Calculated properties

Within DD-RSH-CAM, a missing H atom (v<sub>H</sub>) in C<sub>22</sub>H<sub>34</sub>Cu<sub>2</sub>I<sub>2</sub>O<sub>4</sub>S<sub>4</sub> (space group C2/m) is found to have a transition level ε(1+/0) measured from the VBM of 1.24 eV, a transition level ε(1+/0) measured down from the CBM of 4.22 eV, a transition level ε(0/1−) measured from the VBM of 4.73 eV and a transition level ε(0/1−) measured down from the CBM of 0.72 eV.
Within r²SCAN, a N–S defect pair (N<sub>P</sub>–S<sub>P</sub>) in gallium(III) phosphide (GaP) is found to have a binding energy E<sub>b</sub> for N<sub>P</sub><sup>0</sup> + S<sub>P</sub><sup>1+</sup> -> (N<sub>P</sub>-S<sub>P</sub>)<sup>1+</sup> (> 0 is attractive) of 0.03 eV.
The (001) surface of ScMn2BC (space group Cmcm) (ending in half a plane of ScB over Mn) was studied in r²SCAN, where its surface energy σ equals 2.80 J/m2.
F on O's site next to In on Zn's site in wurtzite ZnO (space group P63mc) was studied in HSE06, where its binding energy E<sub>b</sub> for p-type limit, E<sub>F</sub> = E<sub>v</sub> (> 0 is attractive) equals -0.77 eV, its binding energy E<sub>b</sub> for E<sub>F</sub> = E<sub>v</sub> + E<sub>g</sub>/2 (> 0 is attractive) equals -0.77 eV, its binding energy E<sub>b</sub> for n-type limit, E<sub>F</sub> = E<sub>c</sub> (> 0 is attractive) equals -0.56 eV and its binding energy E<sub>b</sub> for neutral pair from neutral constituents (> 0 is attractive) equals -0.56 eV.
Within r2SCAN with HSE06 band edges, Mg at the Ga position (Mg<sub>Ga</sub>) in Ba1 Ga4 O7 (space group Pmn2<sub>1</sub>) (site 4b at 0.25 0.19 0.48, in the growth that favours it most) is found to have a formation energy (charge +3, Fermi level at VBM) of 0.62 eV, a formation energy (charge +2, Fermi level at VBM) of 1.26 eV, a formation energy (charge 0, Fermi level at VBM) of 2.50 eV and a formation energy (charge -1, Fermi level at VBM) of 3.63 eV.
A (10-2)-oriented surface of sodium iron double molybdate (NaFeMo<sub>2</sub>O<sub>8</sub>) (space group C2/c) (O-terminated, with O beneath) was studied in r2SCAN+U, where its surface energy σ equals 0.33 J/m2.
A (0001)-oriented surface of Hf3 N4 Zr1 (space group P6<sub>3</sub>/mmc) (terminated by a half layer of Hf, with N beneath) was studied in r²SCAN, where its direction-averaged surface stress (tensile positive) equals 1.1 N/m.
N at the O position (N<sub>O</sub>) in Mg3 O4 Zn1 (space group Pmmm) (site 2s at 0.5 0 0.24) was studied in r2SCAN with HSE06 band edges, where its N<sub>unpaired</sub> (q = +1) equals 2, its N<sub>unpaired</sub> (q = 0) equals 1 and its N<sub>unpaired</sub> (q = -1) equals 0.00.
Within r2SCAN+rVV10 with HSE06 band edges, Sb at the Te position (Sb<sub>Te</sub>) in diindium tritelluride (In<sub>2</sub>Te<sub>3</sub>) (space group I4<sub>1</sub>md) (site 8b at 0 0.24 0.23) is found to have a N<sub>unpaired</sub> (q = +1) of 0.00, a N<sub>unpaired</sub> (q = 0) of 1 and a N<sub>unpaired</sub> (q = -1) of 0.00.
Within r²SCAN, a (110)-oriented surface of Pd4 Si1 (space group Cmmm) (Pd-terminated, with Pd and Si beneath) is found to have a direction-averaged surface stress (tensile positive) of 1.3 N/m.
Within HSE06, a Cu–Ga defect pair (Cu<sub>Ga</sub>–Ga<sub>As</sub>) in gallium(III) arsenide (GaAs) (remark: Cu_Ga–Ga_As can rearrange into a lower defect) is found to have a total magnetisation (charge state -1) of 1 μ_B and a total magnetisation (charge state -2) of 0 μ_B.
A (102)-oriented surface of Ca2 Cl1 Fe1 O3 (space group P4/nmm) (terminated by a half layer of Cl, with O, Fe, Ca, O, O, Cl, Ca, Ca, a half layer of Cl and O beneath) was studied in r2SCAN+U, where its surface energy σ equals 0.78 J/m2.
A (012)-oriented surface of C<sub>20</sub>H<sub>22</sub>CdN<sub>8</sub>O<sub>6</sub> (space group P-1) (terminated by H (out of CH), with H (out of CNH), C (out of C<sub>2</sub>N), H (out of CH), H, N (out of O<sub>2</sub>NH), H, C (out of CH), C, H (out of CH), H, O<sub>2</sub>H (out of O<sub>2</sub>NH), H, C (out of CH), CN (out of C<sub>2</sub>N), CN (out of CNH), CO, C, NH, C (out of CH) and CdC<sub>2</sub>H<sub>2</sub> beneath) was studied in r2SCAN+rVV10, where its surface relaxation Δz of the outer H atoms (relative to the slab center, outward positive) equals 0.04 Å.
A missing Ge atom (v<sub>Ge</sub>) in As3 Ge3 Rb1 (space group Pnma) (site 4c at 0.41 0.25 0.74, in the growth that favours it most) was studied in r2SCAN+rVV10 with HSE06 band edges (remark: further charges may be stable), where its formation energy (charge +1, Fermi level at VBM) equals 1.49 eV, its formation energy (charge 0, Fermi level at VBM) equals 1.65 eV, its formation energy (charge -1, Fermi level at VBM) equals 2.28 eV and its formation energy (charge -2, Fermi level at VBM) equals 3.05 eV.
Interstitial Ga in SrGa2O4 (space group P21/c) was studied in r2SCAN with HSE06 band edges (remark: further charges may be stable), where its transition level ε(3+/1+) measured from the VBM equals 2.88 eV and its transition level ε(3+/1+) measured down from the CBM equals 1.65 eV.
Mn at the Be position (Mn<sub>Be</sub>) in Be2 N2 Sr1 (space group I4/mcm) was studied in r2SCAN with HSE06 band edges (remark: further charges may be stable), where its luminescence band width at 300 K for capture of a hole by the defect with charge 0 equals 0.58 eV.